Calculated properties

Ta2Nb5VN8 (space group P3m1, no. 156), pressurized to 9 GPa
functional: PET-MAD-S 1.6 (machine-learned potential)
V/N: 12.2 Å³ per atom

RbNb2O5 (space group Cmmm, no. 65), ε_biax = -1.5% in the (001) plane
functional: rev-vdW-DF2
density of electronic states g(E) within roughly 0.2 eV on either side of the Fermi level: 0.198 states/eV per atom
strain energy: 8.122 meV atom⁻¹
average in-plane stress (σxx + σyy)/2 (tensile > 0): -7.062 GPa